## NiAg₂Cu₄ [I4mm], (100) face, 6.9 Å thin film
DFT (LDA) results
remark: doubtful: it includes the strain energy of another functional's geometry
specific surface energy: 1.9 J/m2

## Mg₂Ir₃Zn₃ [Amm2]
SCAN+rVV10 results
remark: doubtful: it includes the strain energy of another functional's geometry
formation energy: -0.3 eV atom⁻¹

## SnS₂ (stannic sulfide) [I4₁/amd], point defect Pd(Sn), site fraction 1/8
DFT-HSE06 results
calculated maximum bandgap in the neighbourhood of the Fermi energy: 1.811 eV
calculated energy separation between the highest filled and lowest empty states: 1.811 eV
experiment: undoped SnS2 (CdI2 type, P-3m1): band gap = 2.21 eV (single crystal, 300 K, indirect, allowed transitions, optical absorption)

## Sr₅Ca [Pmmn], point defect Ba(Ca), site fraction 1/4
DFT-HSE06 results
calculated energy separation between the highest filled and lowest empty states: 0.000 eV

## BeCd4S5 [I-4], Se substituting for S (next to 4 Cd), 1 in 15
DSH results
calculated maximum bandgap in the neighbourhood of the Fermi energy: 2.909 eV
calculated energy separation between the highest filled and lowest empty states: 2.909 eV

## Sr₂CuFeO₃S [P4/nmm], point defect Y(Sr) (9-fold site), doped with 25% yttrium
TM results
DOS near EF (about ±0.4 eV): 0.261 states/eV per atom
spin polarization near the Fermi level: -67.71 %
total spin magnetic moment of the cell: 7.848 μB
maximum local spin moment: 3.378 μB

## Ta₂NbCo₉ [R3̄m], (0001) face, 18.5 Å thin film
DFT-r2SCAN results
remark: doubtful
specific surface energy: 2.2 J/m2

## zinc-blende gallium mononitride [F4̄3m]
PBE0@PBE results
calculated maximum bandgap in the neighbourhood of the Fermi energy: 3.689 eV
calculated energy separation between the highest filled and lowest empty states: 3.689 eV
experiment: band gap = 3.3 eV (zincblende, 0 K, direct)

## C₃NH₅Br, point defect I(Br) in a sheet, doped with 25% iodine
DFT-PBEsol results
remark: doubtful: the cell isn't fully relaxed
ionisation energy: 6.5 eV

## B₄PAs₂Sb [R3m], (112̄0) face, 8.5 Å thin film
DFT-HSE06 results
electron affinity: 4.5 eV

## Gd₃Cu₃Sb₄ [I4̄3d], point defect Sn(Sb), site fraction 1/16
DFT-PBEsol results
remark: doubtful
total spin magnetic moment of the cell: 83.25 μB
maximum local spin moment: 6.943 μB

## Cr3MoC2 [Fmm2]
SevenNet-l3i5 (machine-learned potential) results
vt (polycrystal): 3.713 km/s
elastic Debye temperature θD: 580.7 K

## Cr₄AuGeC₂ [P6̄m2]
DFT-PBEsol results
formation energy: -0.1 eV atom⁻¹

## Mg₂Si (dimagnesium silicide) [Pnma], point defect Ge(Si), site fraction 1/16
DFT-r2SCAN results
lattice parameter along the a axis: 7.000 angstrom
unit-cell edge length b: 4.197 angstrom
lattice constant c: 7.994 angstrom
average distance from the dopant site to its 9 nearest neighbors: 2.847 angstrom
relative change in volume per atom: 0.126 %

## Pd₃Cu, (0001) film, thickness ≈ 9 Å, Mn substituted for the outermost Cu
DFT-PBEsol results
magnetic moment per atom: 0.6 Bohr magnetons per atom

## NbW₂ [P3̄m1]
DFT-r2SCAN results
mean atomic volume: 16 Å³/atom

## ZrTi₂C₃ [I4/mmm]
HSEsol results
calculated electronic band gap: 0.0 eV

## hcp cobalt metal, (0001) face, 6.0 Å thin film
DFT-PBEsol results
specific surface energy: 2.6 J/m2
experiment: Co (β (HCP), P63/mmc): mean surface energy = 2.1 J/m²

## Hg₄Se₃Te [Pmn2₁]
DFT-r2SCAN results
lattice parameter along the a axis: 8.883 angstrom
unit-cell edge length b: 7.695 angstrom
lattice constant c: 7.288 angstrom

## Fe2CoNi3 [P-3m1], (11-20) surface, 7.4 Å film
HSEsol results
calculated electronic band gap: 0.0 eV

## InAlS₃ [Cmc2₁]
rVV10 results
bulk modulus B: 40 GPa

## Heusler ScPd₂Sn, point defect W(Sc), site fraction 1/8
DFT-r2SCAN results
lattice parameter along the a axis: 6.528 angstrom
average distance from the dopant site to its 8 nearest neighbors: 2.720 angstrom
relative change in volume per atom: -0.510 %

## Cs2Tl3IBr4 [Cm]
DFT-PBEsol results
enthalpy of mixing ΔH_mix from the C2/m end members Cs₂Tl₃I₅ and Cs₂Tl₃Br₅: 3.703 meV atom⁻¹

## Ga₂AsSb [P1], point defect Sn(As) (site 2 of 2), site fraction 1/8
DFT (LDA) results
ΔE_sub: 1.0 eV